Simulation summary

1. ScGaAl8N10 in C2/m: DFT-LDA (remark: doubtful: it includes the strain energy of another functional's geometry) E_form -1.50 eV/atom
2. Sr3RhN3 in P6_3/m, indium-for-rhodium substitution, 1 in 4: HSE06 hybrid DFT density of states within about 0.4 eV of the Fermi energy 0.147 states/eV per atom
3. MnFeCu2Te4 in P-42m: HSE06 hybrid DFT (remark: not the ground state) net magnetization 0.88 μB per atom
4. SrZnCl4 in I4_1/a, (001) face, 10.7 Å film: HSE06 hybrid DFT calculated E_gap 5.90 eV
5. ordered MgS0.2Te0.8 in I-4m2: DFT (PBEsol) harmonic mean of the directional hole effective masses 0.458 m_0, modulus of rigidity (Hill average) 12.16 GPa, isotropic Young's modulus in the Voigt–Reuss–Hill (VRH) scheme 33.05 GPa, elastic tensor component C11 61.25 GPa, elastic tensor component C12 26.16 GPa
6. CoAsO4 in Imma, (110) face, 8.0 Å film: HSE06 hybrid DFT E_vac − E_VBM 7.86 eV
7. ordered Ga0.75Al0.25As in Pmm2, neutral aluminum on the arsenic site (next to 2 Al and 2 Ga), 32-atom cell: AM05 (remark: doubtful: the moment doesn't fit the electron count, so bands are partly filled on this k-mesh) total spin moment per cell 0.884 μB, maximum local spin moment 0.261 μB
8. La2Hf2O5Se2 in I4/mmm, (101) face, 12.0 Å film: HSE06 hybrid DFT calculated lowest direct bandgap 2.622 eV
9. SnGe2Si2 in P1: DFT-LDA (remark: doubtful: it includes the strain energy of another functional's geometry) Ge3Si2–Sn3Si2 mixing energy (Imm2 endmembers as reference) 17.15 meV/atom
10. Ba4In2Te5Se3 in P1: PET-OMAD-S (machine-learned potential) (remark: doubtful: the cell and its end members may not have kept one structure) Ba2InTe4–Ba2InSe4 mixing energy (P21/m endmembers as reference) 17.20 meV/atom
11. SrHOBr in C2/m, (010) surface, 10.6 Å film: HISS E_vac − E_VBM 7.33 eV
12. Li2MnSnSe4 in I-4, neutral native selenium interstitial, 32-atom cell, from the pure elements: DFT (PBEsol) formation energy 1.16 eV